| Compound | Symmetry | Theory | Remark | Result |
|---|---|---|---|---|
| ordered Rb0.8Na0.2H | R-3m, rhombohedral | HSE06 hybrid DFT | doubtful | CBM effective mass 0.49 m_0 |
| ZnPb3S3Se | R3m, rhombohedral | HSE06 hybrid DFT | - | calculated smallest direct gap 0.908 eV |